HSE06 predicts that the (110) surface of V4CrMn (P4/mmm) (6.1 Å film) has a theoretical VBM–CBM gap of 0.00 eV.

vdW-DF3-opt1 predicts that a 2D sheet of ZrTi2Se6 (No. 12) (1L nanosheet) has an electron work function of 5.50 eV.